When a thin (010)-oriented layer of La2OS2 (~8 Å thick, indexed on the ordered crystal's axes) is calculated with DFT-r2SCAN, the CBM depth below vacuum is 2.47 eV.
We ran optPBE-vdW on a two-dimensional crystal of InSbGeTe4 (R3m) (1L) (remark: doubtful) and found that its CBM depth below vacuum is 5.08 eV.